DFT-HSE06 run on Ti4Ga5Sn (space group P4/m), Ge substituting for Ga (next to 5 Ga, 1 Sn and 6 Ti), 1 in 15 finished: density of states N(E) averaged over approximately EF ± 0.4 eV = 0.351 states/eV per atom
DFT-PBEsol run on Nb2 Pt1 V1 (space group P42/mmc, no. 131), zirconium substitutional on vanadium (Zr_{V}), 1 in 8 (remark: doubtful) finished: density of states N(E) averaged over approximately EF ± 0.4 eV = 1.087 states/eV per atom, spin polarization near the Fermi level = 0.16 %, maximum site-projected spin moment = 0.696 Bohr magnetons
optPBE-vdW run on Cu1 Hf1 Mo1 Ti1 (space group P4mm, no. 99), neutral molybdenum vacancy (VMo), 32-atom cell finished: density of states N(E) averaged over approximately EF ± 0.4 eV = 0.964 states/eV per atom
DFT-PBEsol run on Co3AuSb12 (space group R-3), neutral Co vacancy, 32-atom cell finished: density of states N(E) averaged over approximately EF ± 0.4 eV = 0.398 states/eV per atom